crystal, case, theory, remark, result
"substrate-free HfO2 film 6 cation layers thick, cut parallel to the (101) plane of the tetragonal P42/nmc crystal", "indexed on a 3.6 × 3.6 × 5.2 Å cell, bare, doped with 1 Si for Hf per 45 Å² cell, dopants in the second cation layer", r²SCAN+rVV10, not checked against measurements, "Si solution energy E_sol (α-cristobalite as source, monoclinic HfO2 as by-product) 0.698 eV per Si; ΔE_vac(doped) − ΔE_vac(undoped) with ΔE_vac taken as dopant-side face minus far face 0.18 eV"
a free-standing (001) film of 6 cation layers cut from polar orthorhombic (Pca21) Hf0.5Zr0.5O2, "polar axis c, Hf and Zr in alternate planes, 1×2 cell, with 2 × (OH⁻ added on the positive face and H⁺ added on the negative face), doped with 1 Si for Hf per 53 Å² cell, dopants in the outermost cation layer at the polarization's negative face", r²SCAN+rVV10, not checked against measurements; includes a lasting rearrangement of the host, "Si solution energy E_sol (α-cristobalite as source, monoclinic HfO2 as by-product) -0.679 eV per Si"